Calculations on the (111) surface of Ti-Au-Zn compound TiAu2Zn [No. 225] (Au termination above Ti) with r2SCAN yield an electron work function of 4.74 eV.
Calculations on Ge on P's site in alpha-ZnP2 [P43212] (site 8b at 0.18 0.7 0.44, in the growth that favours it most) with r2SCAN with HSE06 band edges yield a defect formation energy E^f for a mid-gap Fermi level of 1.01 eV.
With HSE06, we obtain for V_{Ga} in InGaZnO4 (indium gallium zinc oxide) [No. 10] (ordered alloy structure) (remark: the host may rearrange around v_Ga(0); v_Ga can rearrange into a lower defect) a magnetic moment (q = 0) of 1 Bohr magnetons.
Calculations on the HfNCl(0001) surface [No. 166] (Cl termination above Hf) with r2SCAN+rVV10 yield a vertical relaxation of surface chlorine (negative towards the centre of the slab) of 0.00 Å.
With r2SCAN with HSE06 band edges, we obtain for V_{Ga} in SrGaTaO5 (strontium gallium tantalum oxide) [No. 15] (remark: further charges may be stable) an unpaired electron count at charge +3 of 0.00, an unpaired electron count at charge +2 of 1, an unpaired electron count at charge -2 of 1 and an unpaired electron count at charge -3 of 0.00.
Calculations on a Ge_{La}-Hf_{La} pair in hexagonal La2O3 with r2SCAN (remark: the host may rearrange around Ge_La–Hf_La(-2)) yield an E_bind for Ge_{La} (q = -3) + Hf_{La} (q = +1) ⇌ (Ge_{La}-Hf_{La}) (q = -2) (positive = bound) of 0.88 eV.
With r2SCAN, we obtain for a random alloy of CuAl0.367Sc0.633O2 [R-3m] a mean nearest-neighbour Al–O distance of 1.94 Å and a mean nearest-neighbour Sc–O distance of 2.10 Å.
Calculations on interstitial H in SiC [P63mc] (in the growth that favours it most) with r2SCAN with HSE06 band edges yield a defect formation energy E^f for a mid-gap Fermi level of 2.75 eV.
Calculations on V_{H} in LiCl·H2O [No. 63] with r2SCAN with HSE06 band edges yield a (0/+) level relative to the valence band maximum of 1.69 eV, a (0/+) level's depth below the conduction band minimum of 5.25 eV, a (-/0) level relative to the valence band maximum of 1.80 eV and a (-/0) level's depth below the conduction band minimum of 5.14 eV.
Calculations on a Ge_{Si}-Pt_{Si} pair in diamond cubic Si with HSE06 yield an E_bind for Ge_{Si} (q = 0) + Pt_{Si} (q = +2) ⇌ (Ge_{Si}-Pt_{Si}) (q = +2) (positive = bound) of -0.01 eV, an E_bind for Ge_{Si} (q = 0) + Pt_{Si} (q = +1) ⇌ (Ge_{Si}-Pt_{Si}) (q = +1) (positive = bound) of -0.06 eV, an E_bind for Ge_{Si} (q = 0) + Pt_{Si} (q = 0) ⇌ (Ge_{Si}-Pt_{Si}) (q = 0) (positive = bound) of -0.08 eV and an E_bind for Ge_{Si} (q = 0) + Pt_{Si} (q = -1) ⇌ (Ge_{Si}-Pt_{Si}) (q = -1) (positive = bound) of -0.14 eV.
Calculations on dilute-limit Ca incorporation in Zr-Be compound ZrBe2 [No. 191] with r2SCAN (remark: it replaces Zr) yield an enthalpy of solution at saturation of 1.98 eV and a solute misfit volume of 8.0 Å³ per solute atom.
With HSE06, we obtain for a Mg_{Hf}-Mg_{Hf} pair in ferroelectric orthorhombic HfO2 (remark: the host may rearrange around Mg_Hf–Mg_Hf(0)) a (2-/0) level relative to the valence band maximum of 1.33 eV and a (2-/0) level's depth below the conduction band minimum of 4.75 eV.
With r2SCAN+rVV10 with HSE06 band edges, we obtain for Li_{Sr} in SrMg2As2 (strontium magnesium arsenide) [No. 164] (growth conditions most conducive to defect formation) a defect formation energy E^f for a mid-gap Fermi level of 0.49 eV.
Calculations on the (110) surface of ScFe2Si2 (scandium iron silicide) [No. 57] (Si termination above Fe) with r2SCAN yield a vertical relaxation of surface silicon (negative towards the centre of the slab) of -0.18 Å.
With r2SCAN, we obtain for a neutral N vacancy in InTi4N3 [P63/mmc] (site 2a at 0 0 0, N-rich) a formation energy of 3.43 eV.
With r2SCAN, we obtain for a statistically disordered mixed crystal of Zr0.5Y0.5N [No. 225] an energy of mixing of -0.1 meV/atom, an interaction parameter Ω of -0.001 eV per shared site, a net magnetic spin moment μ_spin of 0.00 Bohr magnetons per atom, a ρ_calc of 6.55 g/cm^3 and an excess volume relative to Vegard's law of -1.0 %.
Calculations on N on S's site in Ag2B2SeS3 [C2] (site 2b at 0 0.3 0.5, in the growth that favours it most) with r2SCAN with HSE06 band edges yield a formation energy (charge 0, Fermi level at VBM) of 3.13 eV and a formation energy (charge -1, Fermi level at VBM) of 3.21 eV.
With r2SCAN, we obtain for WC-type ZrSe a formation energy of -1.55 eV atom⁻¹.
With r2SCAN, we obtain for the (110) surface of BaMgF4 [Cmc21] (ending in F over Ba) a vertical relaxation of surface fluorine (negative towards the centre of the slab) of -0.17 Å.
Calculations on interstitial P in ZrO2 [Pca21] with r2SCAN with HSE06 band edges yield a (3-/-) level relative to the valence band maximum of 4.06 eV and a (3-/-) level's depth below the conduction band minimum of 1.43 eV.
With r2SCAN+rVV10 with HSE06 band edges, we obtain for F_{I} in Re6Se7I4 [No. 161] (site 18b, x/a = 0.07, y/b = 0.4, z/c = 0.95) an emission FWHM at room temperature for hole capture in charge state -1 of 0.35 eV.
With r2SCAN+U, we obtain for the FeP3O11(10-1) surface [No. 15] (O termination above O) a surface energy of 0.41 J m-2.
Calculations on a statistically disordered mixed crystal of Ge0.929Zr0.071O2 [No. 136] with r2SCAN yield a mean nearest-neighbour Ge–O distance of 1.89 Å and a mean nearest-neighbour Zr–O distance of 2.05 Å.
With r2SCAN with HSE06 band edges, we obtain for Al_{Cu} in AgCuAl2S4 (silver copper aluminum sulfide) [No. 121] (remark: further charges may be stable) a (0/2+) level relative to the valence band maximum of 1.77 eV and a (0/2+) level's depth below the conduction band minimum of 0.80 eV.